First-principles data

K3Sm2ErTe6 (C2/m); r2SCAN+rVV10; volume 35.4 Å³ per atom
dimanganese trioxide (P-1); r2SCAN+U; mean Bader basin volume (Mn) 8.3 Å³; mean Bader basin volume (O) 13.4 Å³
Mg14FeCrO16 (Pmmm); DFT-HSE06; sizes of the largest moments within atomic spheres (Fe) 3.42 μB; sizes of the largest moments within atomic spheres (Cr) 3.14 μB
Tl4GaBr5 (I4/mmm); r2SCAN+rVV10; distance to the next valence band 0.24 eV
Ni3TiSn2(PO4)6 (R3); r2SCAN+U; other spins edge below the valence band top 0.10 eV; other spins edge above the conduction band bottom 0.00 eV
WMoSi4 (C2/m); DFT-r2SCAN; states at Fermi level with spin-orbit coupling 0.07 per eV per atom
CoMnO4 (Pmc2_1); r2SCAN+U+rVV10; hole mass within layers 3.7 m_e; hole density of states mass 6.4 m_e; effective density of valence states at 300 K 4e+20 per cm³; distance to the next valence band of its spin 0.03 eV; distance to the valence top of the other spin 0.14 eV
RbNiVO4 (R-3); DFT-HSE06; sizes of the largest moments within atomic spheres (Ni) 1.71 μB
PtRh5Se8 (F-43m); DFT-r2SCAN; reflectance (450 nm) 45 %; reflectance (550 nm) 48 %; reflectance (633 nm) 48 %; reflectance (650 nm) 47 %
LiInSi2O6 (C2/c); r2SCAN shifted to the HSE06 gap; onset of direct absorption at 1 per μm 5.92 eV; calculated onset above band gap 0.23 eV; onset of direct absorption at 10 per μm 7.09 eV; direct absorption at 589 nm 0.00 per μm; efficiency of an ideal solar cell 0.5 μm thick by direct absorption 0.0 %
ZnGa5Al6 (C2/m); DFT-r2SCAN; interband ε2 (0.5 eV) 141; interband ε2 (0.75 eV) 70; interband ε2 (1 eV) 61; interband ε2 (1.25 eV) 57; interband ε2 (1.5 eV) 50; interband ε2 (2 eV) 18
Ca5LaMg6 (Immm); DFT-r2SCAN; shear modulus 15.7 GPa; Young's modulus 39.6 GPa; Poisson ratio 0.26; density 2.13 g/cm³; hydrostatic bulk modulus 27.5 GPa; universal anisotropy index 3.3